* amorphous Ga$_2$O$_3$ (a-Ga$_2$O$_3$), Ga atom (bonded to 4 O; to 5 O without the defect; 3.95 Å from the defect) at an O vacancy (charge 0; the missing O was bonded to 3 Ga; nearest metals Ga at 1.7 Å, Ga at 1.9 Å, Ga at 3.1 Å, Ga at 3.2 Å and Ga at 3.7 Å): LAK on r2SCAN geometries (remark: such values missed their lab check; a learned potential made the glass; includes a lasting rearrangement of the glass) ⁷¹Ga C_Q -22.6 MHz
* a-InGaZnO$_4$ model prepared by cooling at 270 K/ps, Ga atom (bonded to 4 O; 3.71 Å from the defect) at interstitial H (charge -1; as a hydroxyl; nearest metals Zn at 2.4 Å, Ga at 2.4 Å, Ga at 2.5 Å, In at 2.7 Å and Zn at 2.7 Å): LAK on r2SCAN geometries (remark: such values missed their lab check; a learned potential made the glass; the structure isn't a minimum in HSE06; it may ionize in a larger cell; metals trap two of the electrons, and in HSE06 such forms are almost never as stable as charge +1) ⁷¹Ga C_Q -13.9 MHz
* amorphous Ga-Zn oxide (Ga:Zn = 5:1), Ga atom (bonded to 4 O; 3.76 Å from the defect) at an O vacancy holding one H (charge -1; as H on metal; the missing O was bonded to 3 Ga; nearest metals Ga at 1.6 Å, Ga at 1.8 Å, Ga at 2.1 Å, Ga at 3.4 Å and Ga at 3.4 Å): HSE06 on r2SCAN geometries (remark: such values missed their lab check; a learned potential made the glass; metals trap two of the electrons, and in HSE06 such forms are almost never as stable as charge +1) ⁷¹Ga C_Q 22.2 MHz
* amorphous ternary oxide containing indium and gallium in a mole ratio of 1 to 5, Ga atom (bonded to 4 O; 2.72 Å from the defect) at interstitial H (charge -1; as a hydroxyl; nearest metals Ga at 2.5 Å, Ga at 2.5 Å, Ga at 2.7 Å, Ga at 3.0 Å and Ga at 3.1 Å): LAK on r2SCAN geometries (remark: such values missed their lab check; a learned potential made the glass; metals trap two of the electrons, and in HSE06 such forms are almost never as stable as charge +1; includes a lasting rearrangement of the glass) ⁷¹Ga C_Q 20.4 MHz
* amorphous 1:3:6 indium-gallium-zinc oxide, Ga atom (bonded to 4 O; 3.81 Å from the defect) at an O vacancy (charge 0; the missing O was bonded to 1 Ga and 3 Zn; nearest metals Zn at 1.5 Å, Ga at 1.5 Å, Zn at 2.0 Å, Zn at 2.3 Å and Zn at 3.4 Å): r2SCAN meta-GGA (remark: such values missed their lab check; a learned potential made the glass) ⁷¹Ga C_Q 16.3 MHz, quadrupole asymmetry parameter η 0.28
* amorphous In-Ga-Zn oxide (In:Ga:Zn = 5:1:6), Ga atom (bonded to 4 O; 3.50 Å from the defect) at an O vacancy holding two H (charge 0; as two H on metals; the missing O was bonded to 3 In; nearest metals In at 2.0 Å, In at 2.4 Å, In at 2.5 Å, In at 2.6 Å and In at 3.1 Å): HSE06 on r2SCAN geometries (remark: such values missed their lab check; a learned potential made the glass; includes a lasting rearrangement of the glass) ⁷¹Ga C_Q 19.0 MHz
* amorphous ternary oxide containing gallium and zinc in a mole ratio of 1 to 1, Ga atom (bonded to 5 O at 1.87 to 2.09 Å), defect-free, quenched sample 2: LAK on r2SCAN geometries (remark: such values missed their lab check; a learned potential made the glass) ⁷¹Ga C_Q -24.3 MHz
* amorphous ternary oxide containing indium and gallium in a mole ratio of 1 to 1, Ga atom (bonded to 4 O; 3.45 Å from the defect) at an O vacancy (charge 0; the missing O was bonded to 3 In and 1 Ga; nearest metals Ga at 1.8 Å, In at 1.8 Å, In at 2.2 Å, In at 2.5 Å and Ga at 3.3 Å): LAK on r2SCAN geometries (remark: such values missed their lab check; a learned potential made the glass) ⁷¹Ga C_Q 9.5 MHz
* amorphous 2:1:1 indium-gallium-zinc oxide, Ga atom (bonded to 5 O; 3.80 Å from the defect) at interstitial H (charge -1; as a hydroxyl; nearest metals Ga at 2.4 Å, In at 2.7 Å, In at 2.9 Å, Zn at 2.9 Å and In at 3.1 Å): r2SCAN meta-GGA (remark: such values missed their lab check; a learned potential made the glass; the structure isn't a minimum in HSE06; it may ionize in a larger cell; metals trap two of the electrons, and in HSE06 such forms are almost never as stable as charge +1; includes a lasting rearrangement of the glass) ⁷¹Ga C_Q 22.6 MHz, quadrupole asymmetry parameter η 0.59
* amorphous 3:1:2 indium-gallium-zinc oxide, Ga atom (bonded to 4 O at 1.82 to 1.87 Å) (the higher in coupling of 2 such), defect-free, quenched sample 1: r2SCAN with semicore states (remark: such values missed their lab check; a learned potential made the glass) ⁷¹Ga C_Q 17.5 MHz
* amorphous 2:2:1 indium-gallium-zinc oxide, Ga atom (bonded to 4 O; 3.61 Å from the defect) at interstitial H (charge -1; as H on metal; nearest metals In at 1.8 Å, In at 2.1 Å, Ga at 3.3 Å, Zn at 3.4 Å and In at 3.6 Å): HSE06 on r2SCAN geometries (remark: such values missed their lab check; a learned potential made the glass; usually not the lowest form at this charge; the sign means little, as η is near 1) ⁷¹Ga C_Q 14.4 MHz